Computed values

When the reactant complex of the gas-phase protolysis Cu(iPr-amd) + H2O2 → Cu(OOH) + HiPr-amd (singlet; HiPr-amd: N,N'-diisopropylacetamidine, iPr-amd: N,N'-diisopropylacetamidinate) is calculated with ωB97M-V//ωB97X-D3(BJ) (remark: not checked against measurements), the 298 K enthalpy referenced to the isolated reactants is -97.4 kJ/mol. When the encounter complex in the gas-phase protolytic reaction of Ta(NH2)3I2 with NH3 yielding Ta(NH2)4I and HI (multiplicity: singlet) is calculated with PBE0-D3(BJ)//ωB97X-D3(BJ) (remark: not checked against measurements), the 298 K enthalpy referenced to the isolated reactants is -90.0 kJ/mol. We ran r²SCAN-D4//ωB97X-D3(BJ) on the reactant complex of the gas-phase protolysis Al(CH3)2Cl + CH3SH → Al(CH3S)(CH3)2 + HCl (singlet) (remark: not checked against measurements) and found that its 298 K enthalpy referenced to the isolated reactants is -73.2 kJ/mol. When the reactant complex of the gas-phase oxidative addition Ru(CH2CHCHCH2)(CO)2 + HBr → RuH(CH2CHCHCH2)Br(CO)2 (singlet) is calculated with PBE0-D3(BJ)//ωB97X-D3(BJ) (remark: not checked against measurements), the 298 K enthalpy referenced to the isolated reactants is -49.6 kJ/mol. We ran PW6B95-D3(BJ)//ωB97X-D3(BJ) on the reactant complex of the gas-phase silylation WH2Cp2 + Si2Cl6 → WH(SiCl3)Cp2 + SiHCl3 (multiplicity: singlet) (remark: not checked against measurements) and found that its 298 K enthalpy referenced to the isolated reactants is -28.9 kJ/mol. We ran ωB97M-V//ωB97X-D3(BJ) on an intermediate in the gas-phase exchange of ligands between CuI and Al(C2H5)3 to give Cu(C2H5) and Al(C2H5)2I (in the singlet state, with the new bonds and those yet to be cleaved) (remark: not checked against measurements) and found that its 298 K enthalpy referenced to the isolated reactants is -137.8 kJ/mol. When the pre-reaction complex of the gas-phase ligand exchange YCl3 + SiH2I2 → YCl2I + SiH2ClI (multiplicity: singlet) is calculated with ωB97M-V//ωB97X-D3(BJ) (remark: not checked against measurements), the 298 K enthalpy referenced to the isolated reactants is -66.9 kJ/mol. When the encounter complex in the gas-phase silyl-transfer reaction between ReCl5 and Si2H6 yielding Re(SiH3)Cl4 and SiH3Cl (triplet multiplicity) is calculated with PW6B95-D3(BJ)//ωB97X-D3(BJ) (ωB97X-V for some structures) (remark: not checked against measurements; strong spin-orbit coupling is left out), the 298 K enthalpy referenced to the isolated reactants is -15.9 kJ/mol.